CsCl-type iron rhodium by PBE -> density of states within about 0.2 eV of the Fermi energy 0.948 states/eV per atom, Fermi velocity averaged over the Fermi surface 3.148 10⁵ m/s, spin polarization ratio near the Fermi energy -79.17 %, largest local magnetic moment (spin contribution) 3.124 μB; vs experimental value: ordered moment 3.2 μB (CsCl type, for Fe, ferromagnetic phase, above transition, neutron diffraction)